DFT results

We ran scalar-relativistic ωB97M-V on an isolated pair of neutral Li and Lu atoms (lowest electronic state found, spin-unrestricted) (remark: unlike r2SCAN's) and found that its net number of unpaired spins (0.125 Å apart) is 4 and its net number of unpaired spins (0.35 Å apart) is 2. When an isolated P⁰–Ta⁰ atom pair (spin treatment: unrestricted, state: lowest found) is calculated with scalar-relativistic MP2 (remark: unlike r2SCAN's), the net number of unpaired spins (1.4 Å apart) is 2. We ran scalar-relativistic r2SCAN on an isolated pair of neutral Pd and Lu atoms (lowest electronic state found, spin-unrestricted) and found that its net number of unpaired spins (1.4 Å apart) is 1, its net number of unpaired spins (1.5 Å apart) is 1, its net number of unpaired spins (1.6 Å apart) is 1, its net number of unpaired spins (1.8 Å apart) is 1, its net number of unpaired spins (2 Å apart) is 1 and its net number of unpaired spins (2.2 Å apart) is 1. We ran scalar-relativistic Hartree-Fock on an isolated pair of neutral Os and Au atoms (lowest electronic state found, spin-unrestricted) (remark: unlike r2SCAN's) and found that its net number of unpaired spins (0.6 Å apart) is 3, its net number of unpaired spins (1.3 Å apart) is 3, its net number of unpaired spins (1.4 Å apart) is 3 and its net number of unpaired spins (1.8 Å apart) is 5. When an isolated F⁰–Rb⁰ atom pair (spin treatment: unrestricted, state: lowest found) is calculated with scalar-relativistic r2SCAN, the net number of unpaired spins (0.15 Å apart) is 2, the net number of unpaired spins (0.2 Å apart) is 2, the net number of unpaired spins (0.25 Å apart) is 2, the net number of unpaired spins (0.3 Å apart) is 2, the net number of unpaired spins (0.35 Å apart) is 0.00 and the net number of unpaired spins (0.4 Å apart) is 0.00. When an isolated Na⁰–P⁰ atom pair (spin treatment: unrestricted, state: lowest found) is calculated with scalar-relativistic LDA (remark: unlike r2SCAN's), the net number of unpaired spins (0.15 Å apart) is 0.00, the net number of unpaired spins (0.45 Å apart) is 2 and the net number of unpaired spins (1.6 Å apart) is 0.00. When an isolated Mo⁰–Rh⁰ atom pair (spin treatment: unrestricted, state: lowest found) is calculated with scalar-relativistic r2SCAN, the net number of unpaired spins (1.5 Å apart) is 3, the net number of unpaired spins (1.6 Å apart) is 3 and the net number of unpaired spins (1.8 Å apart) is 3. When an isolated Tc⁰–Cs⁰ atom pair (spin treatment: unrestricted, state: lowest found) is calculated with scalar-relativistic PBE0 (remark: unlike r2SCAN's), the net number of unpaired spins (0.5 Å apart) is 2, the net number of unpaired spins (1.8 Å apart) is 2 and the net number of unpaired spins (2 Å apart) is 2. When an isolated Te⁰–Hg⁰ atom pair (spin treatment: unrestricted, state: lowest found) is calculated with scalar-relativistic r2SCAN (remark: spin-contaminated, so the true ground state's may differ), the net number of unpaired spins (0.7 Å apart) is 0.00. We ran scalar-relativistic PBE0 on an isolated Ar⁰–Mo⁰ atom pair (spin treatment: unrestricted, state: lowest found) (remark: unlike r2SCAN's) and found that its net number of unpaired spins (0.3 Å apart) is 4. We ran scalar-relativistic r2SCAN on an isolated pair of neutral Pd and Tl atoms (lowest electronic state found, spin-unrestricted) (remark: spin-contaminated, so the true ground state's may differ) and found that its net number of unpaired spins (0.5 Å apart) is 1. We ran scalar-relativistic ωB97M-V on an isolated pair of neutral Si and Rb atoms (lowest electronic state found, spin-unrestricted) (remark: unlike r2SCAN's) and found that its net number of unpaired spins (0.45 Å apart) is 1, its net number of unpaired spins (0.5 Å apart) is 1, its net number of unpaired spins (0.6 Å apart) is 1, its net number of unpaired spins (1 Å apart) is 1 and its net number of unpaired spins (2.2 Å apart) is 1.